First-principles data

Compound & Space group & Method & Theoretical bandgap energy [eV] \\
\hline
ZnNi$_8$Sc$_3$ & R3m, rhombohedral & DFT (r2SCAN) & 0.00 \\
GaNbFe$_2$ & P4/mmm, tetragonal & DFT (r2SCAN) & 0.00 \\